Computed values

Al2 Te5 (C2/m, No. 12) by r²SCAN+D3(BJ) => computed max. energy gap near E_F 1.195 eV, computed gap between the highest occupied and lowest unoccupied levels 1.195 eV
Ni4 P4 Ta5 (P-1, No. 2), neutral Vac(P) center, 26-atom cell, from the pure elements by SevenNet-0 (machine-learned potential) => formation energy 2.66 eV